{"formula": "aqueous-phase reaction in which peroxyacetic acid oxidizes the Ge-Ge bond of the germanium model cluster GeH2(GeH3)-GeH3", "case": "one-step oxidation pathway at c_etchant = 1 M, model with 3 additional explicit H₂O", "xc": "ωB97M-V/SMD//B3LYP-D4", "remark": "this method missed its lab check; B3LYP-D4 and ωB97M-V disagree, so the saddle may be misplaced; probably too high, as this functional overestimates saddles with a long O-O bond; ωB97M-V's barriers for Ge and SiGe are far above those from measured etch rates", "Gibbs free energy barrier at 25 °C (largest rise from the reactants or any preceding minimum) [kJ mol⁻¹]": 156.9, "log10 of the pseudo-first-order Eyring rate constant per bond in s⁻¹ at 25 °C and 1 mol/L etchant": -14.7, "log k2 (Eyring, per bond, k2 in M⁻¹ s⁻¹, 25 °C, infinite dilution)": -14.7}
{"formula": "the aqueous oxidation of the Si-Ge bond of SiH2(GeH3)-GeH3 (a cluster model of SiGe) by ClO⁻", "case": "3 further explicit waters, etchant at 1 mol/L, an alternative to the lowest path found, one-step oxidation", "xc": "PBE0-D3(BJ)/SMD//B3LYP-D4", "remark": "this method missed its lab check; ωB97M-V's barriers for Ge and SiGe are far above those from measured etch rates", "Gibbs free energy barrier at 25 °C (largest rise from the reactants or any preceding minimum) [kJ mol⁻¹]": 59.3}
{"formula": "aqueous cleavage of the Si-O bond of SiF3-OB(OH)3⁻ (a cluster model of borosilicate glass) by water (helped by H3PO4)", "case": "with 3 extra explicit water molecules and 1 M etchant, via an associative route other than the lowest route identified", "xc": "PBE0-D3(BJ)/SMD//B3LYP-D4", "remark": "this method missed its lab check; rough, as a constrained structure stands in for a saddle", "Gibbs free energy barrier at 25 °C (largest rise from the reactants or any preceding minimum) [kJ mol⁻¹]": 25.4}
{"formula": "Si–C bond cleavage by aqueous HF2⁻ in the low-k organosilicate cluster model Si(OH)2F-CH3", "case": "microsolvated by 3 additional H2O, c(etchant) = 1 mol/L, direct path without an adduct", "xc": "PBE0-D3(BJ)/SMD//B3LYP-D4", "remark": "this method missed its lab check", "Gibbs free energy barrier at 25 °C (largest rise from the reactants or any preceding minimum) [kJ mol⁻¹]": 146.2, "log10 of the pseudo-first-order Eyring rate constant per bond in s⁻¹ at 25 °C and 1 mol/L etchant": -12.8}